{"compound": "tetragonal STO", "system": "Mn_Ti center, net spin 3 μB at charge 0 and 4 μB at charge -1", "method": "HISS", "remark": "depends on the cell's size; may include a distortion of the host itself; such values missed their lab check", "PL FWHM (0 K, hole capture, initial charge -1) [eV]": 0.59}
{"compound": "In-Zn-O in the amorphous phase (In:Zn at. ratio 1:2)", "system": "Zn atom (bonded to 4 O; 2.91 Å from the defect) at an O vacancy holding one H (charge +1; as H on metal; the missing O was bonded to 2 In and 2 Zn; nearest metals Zn at 1.9 Å, In at 2.3 Å, Zn at 2.6 Å, In at 2.7 Å and Zn at 3.1 Å)", "method": "r²SCAN", "remark": "such values missed their lab check; a learned potential made the glass; the sign means little, as η is near 1", "electric quadrupole interaction constant C_Q(⁶⁷Zn) [MHz]": -16.0, "quadrupole asymmetry parameter η": 0.96}
{"compound": "ScAl", "space_group": "Pm-3m", "system": "substrate-free layer, 0.24 nm thick, parallel to the (110) plane, 1 atomic layer, 300 K, current along [1-10]", "method": "r²SCAN", "remark": "not checked against measurements; the relaxation wasn't fully converged; magnetic here, unlike the bulk, perhaps spuriously", "width-normalised Sharvin conductance GSh/W [G₀/nm]": 1.96, "ballistic conductance per unit cross-sectional area [×10¹⁵ S/m²]": 0.635, "area-normalized ballistic conductance relative to bulk": 1.64, "conductivity relative to bulk at the same constant relaxation time": 1.35, "percentage of ballistic conductance carried by majority-spin electrons [%]": 56}
{"compound": "monoclinic HfO2", "space_group": "P21/c", "system": "Sn on Hf's site next to W on Hf's site, charge 0, spin 1, about C1 symmetry, nucleus: O with 1 W at 2.13 Å and 3 Hf at 2.14 to 2.26 Å, 2.13 Å from the atom with the most spin", "method": "DD-PBE0 on HSE06 geometries", "Fermi contact hyperfine coupling a_iso of ¹⁷O [MHz]": -0.26, "uniaxial hyperfine constant b of the oxygen-17 nucleus (A∥ = a + 2b) [MHz]": -2.64, "¹⁷O NQCC [MHz]": -1.96, "atomic spin population (Voronoi partitioning) [electrons]": 0.060}
{"compound": "Si2H6* → 2 SiH3* on Si-terminated CoSi2(111) with 6.3 CH2CHCH2/nm² preadsorbed", "system": "1.12 nm² cell", "method": "optB88-vdW//rev-vdW-DF2", "remark": "the same calculation in rev-vdW-DF2 missed its lab check on clean surfaces' barriers; the surface itself rearranges; the layer rearranges into a higher form than its reference, and a lower one may exist; the search may have missed a lower arrangement of the layer; no saddle, and the path may rise further", "height of the proposed path's energy maximum above the individually adsorbed products [eV]": 2.09}
{"compound": "fluorinated wurtzite ZnO(10-10), with 11.9 F per nm²", "system": "surface Zn atom (bonded to O and 2 F, and to O of the adsorbate; 0.9 Å below the adsorbate-free surface's top heavy atom; one of 2 alike) beside reacted acetylacetone (enol) (split into C5H7O2 (on Zn) and H (on O)), coverage 0.75 per nm²", "method": "HSE06 ΔSCF on r²SCAN+rVV10 geometries", "remark": "its lab check passed, but had no case like this; the surface is metastable, as it has a lower form; other products may be lower", "Zn 2p3/2 BE shift from the substrate signal [eV]": -0.06}
{"compound": "amorphous InGaZnO4 surface carrying 6.9 × 10¹⁴ OH/cm²", "system": "band of the bend of OH bonded to Ga (mixed with the bend of OH bonded to two Zn; one mode per cell) at the reacting site before the step O-H* + O-SiH2(NEt2)* → (O)2SiH2* + HNEt2 (earlier: SiH2(NEt2)2 binds at O-H and loses NEt2 as HNEt2), 1.2 nm² cell", "method": "GGA-PBEsol", "remark": "such values missed their lab check in r2SCAN+rVV10; one small patch, and a learned potential made the glass", "ν̃_harm [1/cm]": 830}
{"compound": "HfC (hafnium carbide)", "space_group": "Fm-3m", "system": "Ir dissolved, rich limits set by the pure elements or spontaneous vacancies, ignoring other compounds", "method": "PBEsol on r²SCAN geometries", "remark": "not checked against measurements", "equilibrium interstitial diffusion activation energy Q in the Hf-rich limit, measured from its lowest-energy site [eV]": 6.23, "equilibrium interstitial diffusion activation energy Q in the C-rich limit, measured from its lowest-energy site [eV]": 7.45}
{"compound": "the aqueous cleavage of the Al-Sb bond of AlCl2(H2O)-SbH2 (a cluster model of AlSb) by H3PO4", "system": "3 further explicit waters, etchant at 1 mol/L, a path on which the metal first binds the new group", "method": "r²SCAN-D4/SMD//B3LYP-D4", "remark": "this method missed its lab check; the change with temperature is unreliable; the metal has fewer neighbors than in many solids, so may react far more easily than its film; the metal may hold too few waters; ωB97M-V's barriers on metals are below measured ones", "log10(k_Eyring/s⁻¹) per bond at 80 °C with 1 mol/L etchant": 7.7, "log10(k_Eyring/s⁻¹) per bond at 160 °C with 1 mol/L etchant": 7.3}
{"compound": "gaseous Te(SiH3)2", "system": "name: bis(silyl)tellurium", "method": "binary-encounter-Bethe (BEB) theory on G0W0 levels//ωB97X-D3(BJ)", "remark": "not checked against measurements", "E(σ_max) for electron-impact ionization [eV]": 54}
{"compound": "adsorbate-free m-WO3(001)", "system": "etch step *W + *OH + HF(g) → *W-F + H2O(g) (HF turning OH into H2O; once the site has reacted with 1 HF), 1.08 nm² cell", "method": "HSE06-D3(BJ)//r²SCAN+rVV10", "remark": "not checked against measurements; a better way to the gas may need less; the barrier may be largely the molecule's release from another site", "overall barrier including desorption (largest rise from any state to a later one) [eV]": 2.02}
{"compound": "clean (110) surface of tungsten", "system": "surface W atom (bonded to 10 W, and to N and Ta of the adsorbate; 0.2 Å above the adsorbate-free surface's top heavy atom) beside the adsorbed product of the step Ta(NMe2)5 → Ta(NMe2)4* + NMe2*, coverage 0.88 per nm²", "method": "r²SCAN+rVV10", "remark": "the product may have lower forms", "W-W bond length (min) [angstrom]": 2.72, "longest W-W bond distance [angstrom]": 3.24, "length of the W-N bond to the adsorbed species [angstrom]": 2.24, "length of the W-Ta bond to the adsorbed species [angstrom]": 2.82}
{"compound": "NH2NH adsorbed on Ru(10-15) precovered with 0.6 cymene per nm²", "system": "1.69 nm² cell, cymene: p-cymene", "method": "rev-vdW-DF2", "remark": "the search may have missed a lower arrangement of the layer", "q_ads (Bader) [e]": -0.32, "work function shift upon adsorption [eV]": -0.27, "top harmonic vibrational frequency of the adsorbed species [1/cm]": 3311}
{"compound": "interstitial H in amorphous Sn-Zn-O with an Sn/Zn atomic ratio of 1/1", "system": "155-atom sample no. 4", "method": "r²SCAN + transition-state theory", "remark": "a learned potential made the glass; not checked against measurements", "proton-to-deuteron diffusion coefficient ratio at 100 °C": 1.5, "proton-to-deuteron diffusion coefficient ratio at 200 °C": 1.5, "proton-to-deuteron diffusion coefficient ratio at 300 °C": 1.4, "proton-to-deuteron diffusion coefficient ratio at 400 °C": 1.4}
{"compound": "amorphous 1:4:1 indium-gallium-zinc oxide", "system": "Ga atom (bonded to 4 O and 1 H; to 5 O without the defect; 1.93 Å from the defect) at an O vacancy holding one H (charge -1; as H on metal; the missing O was bonded to 1 In and 2 Ga; nearest metals Ga at 1.8 Å, Ga at 2.0 Å, In at 2.5 Å, Zn at 3.3 Å and Ga at 3.4 Å)", "method": "r²SCAN", "remark": "such values missed their lab check; a learned potential made the glass; it may ionize in a larger cell; metals trap two of the electrons, and in HSE06 such forms are almost never as stable as charge +1; the sign means little, as η is near 1", "NQCC C_Q for Ga-71 [MHz]": -19.1, "quadrupole asymmetry parameter η": 0.91}
{"compound": "Ge at the Ru(0001)/Si-terminated 3C-SiC(111) coincidence interface", "system": "one solute atom per 0.76 nm², matched at 4:3 surface cells, rotated by 30°, SiC strained by 1.4% and 1.4%", "method": "GGA-PBEsol", "remark": "the same calculation in r2SCAN missed its lab check; an idealized interface, with no sites tried inside the SiC; includes a transfer of charge that parted faces wouldn't have", "solute-induced change in the work of separation per solute atom in the Rice-Wang model, solute on the SiC side after fracture (negative = embrittling) [eV]": -1.15}
{"compound": "wurtzite aluminum nitride", "system": "Na_Al center, charge 0, spin 1, about Cs symmetry", "method": "PBEsol on HSE06 geometries", "net spin magnetization summed over all Al sites [electrons]": 0.04, "net spin magnetization summed over all N sites [electrons]": 1.91, "net spin magnetization summed over all Na sites [electrons]": 0.05}
{"compound": "CH3CH(CH3)OH(a) → CH3CH(CH2)OH(a) + H(a) on the Rh(111) surface with a preadsorbed fluorine density of 9.9 atoms/nm²", "system": "1.01 nm² cell", "method": "RPBE//rev-vdW-DF2", "Ea from the adsorbed reactant [eV]": 1.03, "ΔETS relative to the clean surface (gas-phase reference for both) [eV]": -0.18}
{"compound": "t-ZrO2 (P42/nmc) with 1.56% C on the anion sites and 1.56% compensating O vacancies (per O site)", "system": "stress-free, Zr32CO62 cell", "method": "r²SCAN", "remark": "not checked against measurements", "orientationally averaged ε∞": 5.22}
{"compound": "hydroxylated m-ZrO2(-111) at a bridging OH coverage of 4.5 nm⁻²", "system": "Ti atom (bonded to 4 Cl, and to 2 O of the surface) of intact adsorbed TiCl4, coverage 0.75 per nm²", "method": "r²SCAN on r²SCAN+rVV10 geometries", "remark": "a bond of the surface opens", "initial-state Bader charge of Ti (no core hole) [e]": 2.16}
{"compound": "Ge at the CSL interface of Cu(111) with two graphene layers", "system": "substituting on the most compressed Cu site, one solute atom per 0.66 nm², matched at 12:13 surface cells, rotated by 16.1°, graphene strained by -1.5% and -1.5%", "method": "r²SCAN+rVV10", "remark": "not checked against measurements; an idealized interface, with no sites tried inside the graphene", "solute segregation energy, referenced to a substitutional site in bulk Cu (negative values favour segregation) [eV]": 0.15}
{"compound": "amorphous 2:3:1 indium-gallium-zinc oxide", "system": "O atom (bonded to 1 In and 3 Ga; 3.67 Å from the defect) at an O vacancy with one H 3.0 Å away (charge -1; as H on metal; the missing O was bonded to 2 Ga and 1 Zn; the metals nearest to the vacant site are Zn at 1.8 Å, In at 2.0 Å, In at 2.5 Å, Ga at 3.3 Å and Ga at 3.5 Å)", "method": "r²SCAN", "remark": "such values missed their lab check; a learned potential made the glass; metals trap two of the electrons, and in HSE06 such forms are almost never as stable as charge +1; includes a lasting rearrangement of the glass", "oxygen-17 quadrupolar coupling C_Q [MHz]": 3.77, "quadrupole asymmetry parameter η": 0.11}
{"compound": "Ga-Zn-O in the amorphous phase (Ga:Zn at. ratio 1:1)", "system": "Ga atom (bonded to 4 O; 2.40 Å from the defect) at interstitial H (charge +1; as a hydroxyl; nearest metals Ga at 2.4 Å, Zn at 2.6 Å, Zn at 2.9 Å, Ga at 3.2 Å and Zn at 3.2 Å)", "method": "LAK on r²SCAN geometries", "remark": "such values missed their lab check; a learned potential made the glass; includes a lasting rearrangement of the glass", "NQCC C_Q for Ga-71 [MHz]": -16.2}
{"compound": "Zn on Si's site near the interface of pseudomorphic Si0.75Ge0.25 on Si(001)", "system": "2.0 Å into the Si from interface 1, at a site bonded to 4 Si", "method": "HSE", "remark": "one site in one model; a charge may be bound only by the small cell; this method missed its lab check", "defect effective U parameter centered on charge state 0 [eV]": 0.24}